DFT results

HZO (HfZrO$_{4}$) [Pc, monoclinic], N$_{O}$, O site, CN = 2 Hf + 1 Zr, ⟨d⟩ = 2.11 Å, M = 1 μB (q = 0) and 0 μB (q = -1), metastable geometry for q = -1 by HSE06 (remark: one charge is never the lowest (negative U)) -> generalized coordinate change ΔQ, charge states 0/-1 2.80 amu^½ Å, largest atom displacement on changing charge state, 0/-1 0.13 Å
α-alumina, H$_{i}$-Si$_{Al}$ pair, net magnetization 1 μB (q = -1), 0 μB (q = -2), metastable geometry for q = -1 by HSE06 (remark: it has rearranged away from the named sites) -> generalized coordinate change ΔQ, charge states -1/-2 2.13 amu^½ Å, largest atom displacement on changing charge state, -1/-2 0.28 Å
diamond-cubic germanium, S$_{Ge}$-Bi$_{Ge}$ pair, net magnetization 0 μB (q = +1), 1 μB (q = 0) by DD-r²SCAN (remark: it has rearranged away from the named sites; one charge is never the lowest (negative U)) -> generalized coordinate change ΔQ, charge states +1/0 3.69 amu^½ Å, largest atom displacement on changing charge state, +1/0 0.24 Å
alpha-quartz silica, S$_{O}$-F$_{O}$ pair, net magnetization 1 μB (q = 0), 0 μB (q = -1), metastable geometry for q = 0 by r2SCAN (remark: it has rearranged away from the named sites; one charge is never the lowest (negative U)) -> generalized coordinate change ΔQ, charge states 0/-1 8.93 amu^½ Å, largest atom displacement on changing charge state, 0/-1 0.73 Å
IGZO (InGaZnO$_{4}$) [P2/m, monoclinic], F$_{i}$-Li$_{Zn}$ pair, cation-ordered structure, total magnetic moment 1 μB for q = -1 and 0 μB for q = -2 by HISS (remark: the pair isn't bound at some charges) -> generalized coordinate change ΔQ, charge states -1/-2 3.51 amu^½ Å, largest atom displacement on changing charge state, -1/-2 0.35 Å
diamond cubic silicon [Fd-3m, cubic], O$_{i}$-Zn$_{Si}$ pair, net magnetization 0 μB (q = 0), 1 μB (q = -1), metastable geometry for q = 0 by r2SCAN -> generalized coordinate change ΔQ, charge states 0/-1 3.50 amu^½ Å, largest atom displacement on changing charge state, 0/-1 0.29 Å
interstitial hydrogen near the interface between amorphous Al$_{2}$O$_{3}$ and monolayer MoS$_{2}$, ML MoS$_{2}$, d = 0.4 Å from interface 1, coordinated by 1 O for q = +1 and by 1 S for q = -1 by HSE06+D3(BJ) (remark: one site in one model; a metastable level; includes a wider rearrangement of the stack; this method missed its lab check; includes rebonding) -> offset ΔQ of the potential energy minima in the configuration coordinate diagram, 0/-1 5.0 amu^½ Å
zinc-blende gallium arsenide [F-43m, cubic], Fe$_{i}$, net magnetization 4 μB (q = +2), 3 μB (q = +1), metastable geometry for q = +1 by DD-r²SCAN -> generalized coordinate change ΔQ, charge states +2/+1 2.30 amu^½ Å, largest atom displacement on changing charge state, +2/+1 0.16 Å
interstitial H near the interface of pseudomorphic Al0.25Ga0.75As on GaAs(001), 2.8 Å into the Al0.25Ga0.75As from interface 1, bonded to 1 As + 1 Ga at charge +1, bonded to 1 Al at charge -1 by HSE06 (remark: one site in one model; a metastable level; this method missed its lab check; includes rebonding) -> offset ΔQ of the potential energy minima in the configuration coordinate diagram, 0/-1 8.7 amu^½ Å
wurtzite GaN [P63mc], P on N's site next to a vacancy of Ga, net spin 0 μB at charge -1 and 1 μB at charge -2 by DD-r²SCAN (remark: the same atoms are lower as another defect) -> generalized coordinate change ΔQ, charge states -1/-2 4.16 amu^½ Å, largest atom displacement on changing charge state, -1/-2 0.53 Å
monoclinic ZrO2 [P21/c], Cl on O's site, on the O site with 3 Zr neighbours at a mean 2.09 Å, net spin 1 μB at charge 0 and 0 μB at charge -1 by DD-r²SCAN -> generalized coordinate change ΔQ, charge states 0/-1 1.38 amu^½ Å, largest atom displacement on changing charge state, 0/-1 0.13 Å
hafnium oxide (HfO$_{2}$) [Pca2$_{1}$, orthorhombic], N$_{O}$, O site with Hf coordination number 3 and average bond distance 2.10 Å, supercell moment 0 μB for charge +1, 1 μB for charge 0 by HISS -> generalized coordinate change ΔQ, charge states +1/0 6.20 amu^½ Å, largest atom displacement on changing charge state, +1/0 0.85 Å
anatase (titanium dioxide), Y$_{Ti}$, net magnetization 2 μB (q = +1), 1 μB (q = 0) by DD-r²SCAN (remark: the same atoms are lower as another defect) -> generalized coordinate change ΔQ, charge states +1/0 2.96 amu^½ Å, largest atom displacement on changing charge state, +1/0 0.24 Å
MgO [Fm-3m], Na on Mg's site, net spin 1 μB at charge 0 and 0 μB at charge -1 by HSE06 -> generalized coordinate change ΔQ, charge states 0/-1 1.18 amu^½ Å, largest atom displacement on changing charge state, 0/-1 0.11 Å
β-gallium oxide [C2/m, monoclinic], Na$_{Ga}$, Ga site with O coordination number 6 and average bond distance 2.00 Å, supercell moment 1 μB for charge -1, 0 μB for charge -2 by HSE06 -> generalized coordinate change ΔQ, charge states -1/-2 2.69 amu^½ Å, largest atom displacement on changing charge state, -1/-2 0.20 Å
ZrSiO4 [I41/amd], P on Si's site, net spin 1 μB at charge -2 and 0 μB at charge -3, in a metastable form at charge -3 by DD-r²SCAN (remark: one charge is never the lowest (negative U)) -> generalized coordinate change ΔQ, charge states -2/-3 2.65 amu^½ Å, largest atom displacement on changing charge state, -2/-3 0.39 Å